Computed values

Compound  Space group  System  Method  Remark  Result
Np$_{2}$KSe$_{6}$  Immm  K-site Ba (Ba$_\text{K}$), 1 in every 4 substituted  GGA-PBEsol  doubtful  net spin magnetisation per cell 25.04 μB
CdMg$_{2}$Se$_{2}$Te  Cm  -  HSE  -  calculated largest E$_{g}$ near the Fermi energy 2.773 eV; calculated HOMO-LUMO gap 2.773 eV
CePd2Al3In5  Cm  -  GGA-PBEsol  -  enthalpy of formation -0.36 eV per atom
As$_{2}$SSe$_{2}$  R$\bar{3}$m  two-dimensional (2D) nanosheet, 2L  DFT-LDA  -  ionisation energy 5.41 eV
AlGa$_{3}$TeSe$_{3}$  P3m1  Te-site Br (Br$_\text{Te}$) (next to 3 Al), 1 in every 6 substituted  DFT-LDA  doubtful  calculated largest E$_{g}$ near the Fermi energy 0.608 eV
RhIrP$_{4}$  Pc  -  DFT-LDA  -  enthalpy of formation -0.79 eV per atom
Au3Ge2  P-1  (100) surface, 9.8 Å film  HSE  -  work function 4.62 eV
ruthenium monoboride  P$\bar{6}$m2  Ru-site Sb (Sb$_\text{Ru}$), 1 in every 18 substituted  r²SCAN  -  cell parameter a 2.903 Å; c-axis length 2.824 Å; average nearest-neighbor distance at the 6-coordinate dopant site 2.386 Å; relative change in volume per atom 2.468 %